{"compound": "surface reaction AlCl3(a) → AlCl2(a) + Cl(a) on the Al termination of RuAl(100) in the presence of 14.9 preadsorbed Al atoms per nm²", "system": "periodic surface cell of 1.07 square nanometres", "method": "RPBE//rev-vdW-DF2", "remark": "the layer is metastable", "activation barrier relative to the adsorbed reactant [eV]": 0.27, "Ea,app (from the gas-phase reactant) [eV]": -0.52}
{"compound": "4H-silicon carbide", "system": "P_Si–Ti_Si pair, lowest-energy structure taken separately for each charge", "method": "DD-r²SCAN", "remark": "not checked against measurements", "defect relaxation volume for q = 0 [Å3]": 4.6, "slope of the defect formation energy versus biaxial strain in the (001) plane (tensile positive) for charge state 0 [meV/%]": -182, "strain sensitivity of the defect formation energy under [100] uniaxial tensile stress, signed minimum over orientations (q = 0) [meV/%]": -106, "strain derivative of the defect formation energy for uniaxial stress along [100] (tensile strain positive), charge state 0, maximum over defect orientations [meV/%]": -50}
{"compound": "short-circuited metal-insulator-metal stack (metal: Pt(111), insulator: wurtzite Al0.67Sc0.33N(0001))", "system": "8 cation planes thick, ordered alloy with zigzag chains of the rarer cation, fcc Pt strained to fit the film, abrupt single-domain model, with Ti in place of the metal of the electrode's first plane at its top interface", "method": "RPBE on r²SCAN+rVV10 geometries", "remark": "not checked against measurements; an electrode reconstructed; such voltages were far off in lab checks, mostly with the wrong sign", "top-minus-bottom electron barrier asymmetry at D = 0, expressed as a voltage [V]": -1.14}
{"compound": "Zn-W co-doped wurtzite AlN with 12.5% Zn and 4.17% W on the cation sites", "system": "stress-free, single Al40Zn6W2N48 special quasirandom structure, collective polarization reversal through the hexagonal-BN-like intermediate", "method": "r²SCAN+rVV10", "remark": "this method missed its lab check; real films switch at far lower fields", "intrinsic coercive field for forward switching, from the steepest slope of the energy path [MV/cm]": 24.3, "ideal coercive field from the steepest point of the switching energy profile, backward [MV/cm]": 24.4}
{"compound": "gaseous TiEt3", "system": "name: triethyltitanium", "method": "ωB97M-V//ωB97X-D3(BJ)", "remark": "not checked against measurements; a ground state's spin is unsure", "electron affinity (adiabatic, anion rearranged) [eV]": 0.47}
{"compound": "Ni(CO)4 surface species on a Ni2Al3(10-11) slab with aluminum termination", "method": "detailed balance with unit sticking on optB88-vdW//rev-vdW-DF2", "remark": "the same calculation in rev-vdW-DF2 missed its lab check on binding energies", "base-10 logarithm of the desorption rate constant in s⁻¹ at 200 °C": -5.7, "base-10 logarithm of the desorption rate constant in s⁻¹ at 300 °C": -1.4, "base-10 logarithm of the desorption rate constant in s⁻¹ at 400 °C": 1.7}
{"compound": "the gas-phase oxidative addition Ir(acac)(CO)2 + PH3 → IrH(acac)(PH2)(CO)2", "system": "acac: acetylacetonate", "method": "transition-state theory with Eckart tunneling on PBE0-D3(BJ)//ωB97X-D3(BJ)", "remark": "the same calculation in ωB97M-V missed its lab check on rates; may be far slower at low pressure", "log10 k at 100 °C (high-pressure limit, k in cm³ molecule⁻¹ s⁻¹)": -24.7, "log10 k at 200 °C (high-pressure limit, k in cm³ molecule⁻¹ s⁻¹)": -22.3, "log10 k at 300 °C (high-pressure limit, k in cm³ molecule⁻¹ s⁻¹)": -20.7, "log10 k at 400 °C (high-pressure limit, k in cm³ molecule⁻¹ s⁻¹)": -19.5}
{"compound": "O vacancy near the interface of m-ZrO2(001) on a-SiO2", "system": "a-SiO2 side, 4.6 Å from interface 2, site with 2 Si nearest neighbors", "method": "HSE06", "remark": "one site in one model; not converged with the cell's size; this method missed its lab check", "Fermi level above the monoclinic ZrO2 VBM at which charge states +2 and 0 have equal formation energy [eV]": 2.22, "EC(m-ZrO2) − E(+2/0) [eV]": 2.99, "+2/0 CTL referenced to the VBM of amorphous SiO2 [eV]": 2.83, "trap depth below the conduction band of amorphous SiO2, +2/0 transition [eV]": 4.64}